Calculated properties

PBEsol on HSE06 geometries predicts that the C$_{\mathrm{O}}$-Mg$_{\mathrm{Zr}}$ associate in m-ZrO$_{2}$ (charge 0, spin 1, on the O site with 3 Zr at a mean 2.09 Å, about C1 symmetry, nucleus: Mg with 6 O at 2.00 to 2.34 Å and 1 C at 2.40 Å, part of the defect, 2.4 Å from the atom with the most spin) (remark: the isotropic part lacks core polarization) has an isotropic ²⁵Mg hyperfine coupling a of 0.56 MHz and an axial ²⁵Mg hyperfine coupling b (A∥ = a + 2b) of -0.25 MHz.